1. CdZn3Se2Te2 (#8), (001) biaxial strain, ε_∥ = +3.6%, ε_⊥ = 0: GGA-PBEsol (remark: without LO-TO splitting) maximum zone-center phonon frequency (no LO-TO splitting) 184 1/cm
2. RbAgTl2BrCl3 (#6): GGA-PBEsol (remark: without LO-TO splitting) maximum zone-center phonon frequency (no LO-TO splitting) 205 1/cm